Computed values

Compound  Symmetry  System  Method  Remark  Result
gas-phase reaction BiH3 + H2O → BiH2(OH) + H2  -  -  transition-state theory on CCSD(T)//PBE0-D3(BJ)  not checked against measurements; the barrier from the reactants' complex may be much higher  log10 of the rate per molecule in s⁻¹ under 100 Pa of the co-reactant (200 °C) -15.1; log10 of the rate per molecule in s⁻¹ under 100 Pa of the co-reactant (300 °C) -11.8; log10 of the rate per molecule in s⁻¹ under 100 Pa of the co-reactant (400 °C) -9.5
Ru(0001) with one hcp-bound O atom per four top-layer Ru atoms (2×2 periodicity)  -  S atom (bonded to H and C, and to Ru of the surface; donating an H bond to O) of intact adsorbed HexSH, 0.99 nm⁻² coverage  r2SCAN on r2SCAN+rVV10 geometries  -  Bader charge of S (ground state) 0.01 e; Bader charge of S (with the core hole, counting its charge) -0.13 e; adsorbate's gain of Bader electrons with the core hole (which overstates the charge transfer) 0.60
amorphous 1:3:2 indium-gallium-zinc oxide  -  Zn atom (bonded to 4 O; 3.48 Å from the defect) (the lower in coupling of 2 such) at an O vacancy (charge 0; the missing O was bonded to 3 Ga; nearest metals Ga at 1.4 Å, Ga at 1.7 Å, Ga at 1.9 Å, Zn at 3.5 Å and Zn at 3.5 Å)  HSE06 on r2SCAN geometries  such values missed their lab check; a learned potential made the glass  quadrupole coupling C_Q of ⁶⁷Zn 7.8 MHz
trigonal tellurium  P3121  Al interstitial (Al_i)  DD-RSH-CAM  an unsure finite-size correction; a charge may not be stable; a lower state may be missing; spin-orbit coupling matters here, and is left out; this method missed its lab check  transition level above valence band (+3/+1) 0.10 eV; transition level below conduction band (+3/+1) 0.34 eV
surface reaction CH2CHCHC* → CHCHCHC* + H* on the Al-terminated γ-TiAl(110) surface  -  -  harmonic transition-state theory on rev-vdW-DF2  this method missed its lab check on barriers  log10 of the forward rate constant in s⁻¹ (200 °C) 8.1; log10 of the forward rate constant in s⁻¹ (300 °C) 9.0; log10 of the forward rate constant in s⁻¹ (400 °C) 9.6; log10 of the backward rate constant in s⁻¹ (300 °C, per site at unit coverages) 1.4
hydrogen interstitial in an amorphous Al2O3 capacitor stack with W(110) electrodes  -  8.7 Å from the outermost electrode plane at interface 1, in a-Al2O3, 8.8×10¹³ cm⁻²  hybrid DFT (HSE06)  one site in one model; another charge is nearly as low; unstable Bader basins  number of Bader electrons that the electrode gains from the defect 0.42; Bader charge of the H atom 0.64 e
4H-SiC (P63mc) with a substitutional In concentration of 1.3×10²¹/cm³ (2.78% of C lattice sites)  -  r2SCAN cell dimensions of the dopant-free crystal, periodic neutral dopants, h site 4-fold coordinated by Si, local point group 3m, spin-orbit effects excluded  DFT (r2SCAN)  not checked against measurements; another form is close in energy, and other methods may prefer it  theoretical mean energy of the lowest majority-spin impurity band in the gap (above the valence band edge) 1.09 eV; theoretical bottom of the lowest majority-spin impurity band in the gap (above the valence band edge) 0.88 eV; theoretical top of the lowest majority-spin impurity band in the gap (above the valence band edge) 1.19 eV; filling of the lowest majority-spin impurity band in the gap 100 %; share on In of the lowest majority-spin impurity band in the gap 33 %; share on In's neighbors of the lowest majority-spin impurity band in the gap 27 %
Mg-Si co-doped wurtzite AlN with 8.33% Mg and 8.33% Si on the cation sites  -  (0001) film, -3% biaxial strain, one Al40Mg4Si4N48 SQS  DFT-LDA  the same calculation in HSE06 missed its lab check  theoretical band gap (counting any defect levels) 3.91 eV
Al(CH3)3/NiAl(110) (Al/Ni termination, Cp precoverage 3.7 nm⁻²)  -  periodic surface cell of 1.64 square nanometres  r2SCAN+rVV10//rev-vdW-DF2  the same calculation in rev-vdW-DF2 missed its lab check on clean surfaces; it may split as it lands; the clean surface's cell may differ in width; it binds differently on the clean surface  change in adsorption energy from the clean surface (positive if weaker) 0.33 eV
reaction Cu(iPr-amd)* → Cu* + iPr-amd* on Al-terminated θ-CuAl2(001)  -  iPr-amd: N,N'-diisopropylacetamidinate  harmonic transition-state theory on rev-vdW-DF2  this method missed its lab check on barriers; the surface itself rearranges; the saddle has no imaginary mode on a rigid slab  log10 of the backward rate constant in s⁻¹ (300 °C, per site at unit coverages) 6.5
amorphous SiO2 with 4.1 OH/nm²  -  reaction OH* + PhSH → SPh* + H2O (PhSH = benzenethiol), 1.45 nm² periodic slab model  optB88-vdW//r2SCAN+rVV10  r2SCAN+rVV10 missed its lab check on barriers; one patch of a glass that a learned potential made; the slab has a lower form  activation barrier (from the adsorbed state) 1.93 eV; transition-state energy (relative to the separated reactants) 0.76 eV
pristine TiN(100)  -  reaction RuCp2 → C10H9Ru* + H* (by C-H scission, on the surface's metal atoms; RuCp2 = bis(cyclopentadienyl)ruthenium) at a full inhibitor layer of butylphosphonic acid (bound by BuPO3H2 → PC4H10O3* + ½ H2; 5.6 per nm²), 1.78 nm² periodic slab model  optB88-vdW//r2SCAN+rVV10  not checked against measurements; a surface atom is drawn up, over an unknown barrier; from a constrained structure, not a true saddle; its electronic state is in doubt  transition-state energy (relative to the separated reactants) 10.34 eV; activation barrier (from the adsorbed state) 10.91 eV; shift of the transition-state energy by the inhibitor (inhibited less uninhibited surface, each at its best site) 9.66 eV
polar orthorhombic ZrO2 with Sn substituting for 6.25% of the cations  -  fully relaxed (zero stress), one Zr30Sn2O64 SQS realization, single ferroelectric domain, Voigt axes 1 ∥ long lattice vector and 3 ∥ P counted from fluorite  DFT (PBEsol)  not checked against measurements  elastic constant C44 81 GPa; elastic constant C55 78 GPa; elastic constant C66 117 GPa
bare W(110)  -  one impact of a neutral 35 eV Ar atom, incident along the normal, aimed at a point 0.1 Å from the highest W atom, on a line that passes 0.10 Å from W at the top and 1.48 Å from W 2.1 Å below the top, slab at 0 K, depths below the host's highest atom, negative above it  r2SCAN molecular dynamics  one trajectory, not a mean  distance from the projectile to its nearest atom (at 1 fs) 4.27 Å; distance from the projectile to its nearest atom (at 6 fs) 3.62 Å; distance from the projectile to its nearest atom (at 11 fs) 2.97 Å; distance from the projectile to its nearest atom (at 16 fs) 2.32 Å; distance from the projectile to its nearest atom (at 21.3 fs) 1.69 Å; distance from the projectile to its nearest atom (at 26.1 fs) 1.43 Å
vacancy-compensated Sb-doped ZrO2 in the antipolar Pbca structure, 6.25% Sb on cation sites, 1.56% V_O on O sites  -  σ = 0, single SQS configuration, Zr30Sb2O63  DFT (PBEsol)  not checked against measurements  shortest edge of the pseudocubic cell 5.032 Å; middle edge of the pseudocubic cell 5.096 Å; longest edge of the pseudocubic cell 5.267 Å
Cl-atom loss on electron ionization of gaseous GaCl(OH)2 (products: Ga(OH)2⁺ + Cl + 2 e⁻)  -  -  r2SCAN-D4//ωB97X-D3(BJ)  not checked against measurements  thermochemical threshold energy at 0 K 12.12 eV